C-doped InAlP2 (P4̅m2), 6.25% C_P, 1.4×10²¹ cm⁻³ (neutral dopants arranged periodically in an ordered alloy, fixed undoped r2SCAN cell, without spin-orbit interaction) was studied in TASK on r²SCAN geometries (remark: not checked against measurements), where its shift on doping of the lowest level into which the conduction band edge splits equals 0.028 eV, its spectral weight of the lowest level into which the conduction band edge splits equals 83 %, its shift on doping of the second-lowest level into which the conduction band edge splits equals 0.517 eV and its spectral weight of the second-lowest level into which the conduction band edge splits equals 7 %.

Within TASK on r²SCAN geometries, GaP (F-43m) at 6.25% Sn occupancy of the Ga site (1.5×10²¹ Sn atoms per cm³) (without spin-orbit coupling, periodic arrangement of neutral dopant atoms, undoped bulk r2SCAN cell dimensions) (remark: not checked against measurements) is found to have a shift on doping of the lowest level into which the conduction band edge splits of -0.214 eV, a spectral weight of the lowest level into which the conduction band edge splits of 78 %, a shift on doping of the second-lowest level into which the conduction band edge splits of 0.141 eV and a spectral weight of the second-lowest level into which the conduction band edge splits of 21 %.

Within TASK on r²SCAN geometries, MgZnO2 in space group Pmc2₁ doped to 1.3×10²¹ cm⁻³ with W on the Mg sublattice (6.25% of sites) (ordered (non-random) alloy, ordered array of neutral dopants, undoped-host r2SCAN cell, site point group Cs, SOC off) (remark: not checked against measurements; another form is close in energy, and other methods may prefer it; the conduction band edge is ill-defined) is found to have a shift on doping of the lowest level into which the conduction band edge splits (minority spin) of -0.887 eV, a spectral weight of the lowest level into which the conduction band edge splits (minority spin) of 48 %, a shift on doping of the second-lowest level into which the conduction band edge splits (minority spin) of 0.552 eV and a spectral weight of the second-lowest level into which the conduction band edge splits (minority spin) of 49 %.

zinc-blende SiC (3C, F-43m) containing 7.6×10²⁰ Tl atoms/cm³ in place of 1.56% of the C atoms (without spin-orbit coupling, periodic arrangement of neutral dopant atoms, undoped bulk r2SCAN cell dimensions) was studied in TASK on r²SCAN geometries (remark: not checked against measurements), where its shift on doping of the lowest level into which the conduction band edge splits (majority spin) equals -0.267 eV, its spectral weight of the lowest level into which the conduction band edge splits (majority spin) equals 31 %, its shift on doping of the second-lowest level into which the conduction band edge splits (majority spin) equals 0.102 eV and its spectral weight of the second-lowest level into which the conduction band edge splits (majority spin) equals 65 %.

GaP (F-43m) at 6.25% S occupancy of the P site (1.5×10²¹ S atoms per cm³) (without spin-orbit coupling, periodic arrangement of neutral dopant atoms, undoped bulk r2SCAN cell dimensions) was studied in HSE06 on r²SCAN geometries (remark: not checked against measurements), where its shift on doping of the lowest level into which the conduction band edge splits equals -0.152 eV, its spectral weight of the lowest level into which the conduction band edge splits equals 80 %, its shift on doping of the second-lowest level into which the conduction band edge splits equals 0.234 eV and its spectral weight of the second-lowest level into which the conduction band edge splits equals 19 %.

InSb (F-43m) with Si replacing 3.12% of the In atoms (4.5×10²⁰ cm⁻³) (periodically arranged neutral impurities, cell dimensions from r2SCAN+rVV10 for the undoped crystal, no spin-orbit interaction) was studied in r2SCAN meta-GGA (remark: not checked against measurements; the doped cell's gap is inverted), where its shift on doping of the lowest level into which the conduction band edge splits equals -0.157 eV, its spectral weight of the lowest level into which the conduction band edge splits equals 89 %, its shift on doping of the second-lowest level into which the conduction band edge splits equals 0.490 eV and its spectral weight of the second-lowest level into which the conduction band edge splits equals 8 %.

Within TASK on r²SCAN geometries, 3C-SiC (space group F-43m) doped with 3.0×10²¹ cm⁻³ Tl occupying 6.25% of the C sites (without spin-orbit coupling, periodic arrangement of neutral dopant atoms, undoped bulk r2SCAN cell dimensions) (remark: not checked against measurements; the conduction band edge is ill-defined) is found to have a shift on doping of the lowest level into which the conduction band edge splits (minority spin) of -1.015 eV, a spectral weight of the lowest level into which the conduction band edge splits (minority spin) of 28 %, a shift on doping of the second-lowest level into which the conduction band edge splits (minority spin) of 0.469 eV and a spectral weight of the second-lowest level into which the conduction band edge splits (minority spin) of 61 %.

2H-phase WS2 (P63/mmc) with 4.17% Mn-for-W substitution (dopant concentration 7.7×10²⁰ cm⁻³) (bulk, neutral dopants in a periodic supercell, pristine r2SCAN+rVV10 lattice constants, C2v site symmetry, SOC neglected) was studied in LAK on r²SCAN+rVV10 geometries (remark: not checked against measurements; another form is close in energy, and other methods may prefer it), where its shift on doping of the lowest level into which the conduction band edge splits (majority spin) equals 0.034 eV, its spectral weight of the lowest level into which the conduction band edge splits (majority spin) equals 64 %, its shift on doping of the second-lowest level into which the conduction band edge splits (majority spin) equals 0.215 eV and its spectral weight of the second-lowest level into which the conduction band edge splits (majority spin) equals 21 %.

InAlP2 (P-4m2) with Ge on 6.25% of the P sites (1.4×10²¹ cm⁻³) (ordered alloy, periodic array of neutral dopants, at the undoped r2SCAN lattice, no spin-orbit coupling) was studied in HSE06 on r²SCAN geometries (remark: not checked against measurements; its carriers are neither clearly free nor bound), where its shift on doping of the lowest level into which the conduction band edge splits (minority spin) equals 0.016 eV, its spectral weight of the lowest level into which the conduction band edge splits (minority spin) equals 47 %, its shift on doping of the second-lowest level into which the conduction band edge splits (minority spin) equals 0.060 eV and its spectral weight of the second-lowest level into which the conduction band edge splits (minority spin) equals 50 %.

Within r2SCAN meta-GGA, AlAs (F-43m) at 6.25% C occupancy of the As site (1.4×10²¹ C atoms per cm³) (without spin-orbit coupling, periodic arrangement of neutral dopant atoms, undoped bulk r2SCAN cell dimensions) (remark: not checked against measurements) is found to have a shift on doping of the lowest level into which the conduction band edge splits of -0.015 eV, a spectral weight of the lowest level into which the conduction band edge splits of 66 %, a shift on doping of the second-lowest level into which the conduction band edge splits of 0.122 eV, a spectral weight of the second-lowest level into which the conduction band edge splits of 25 %, a shift on doping of the third-lowest level into which the conduction band edge splits of 0.691 eV and a spectral weight of the third-lowest level into which the conduction band edge splits of 8 %.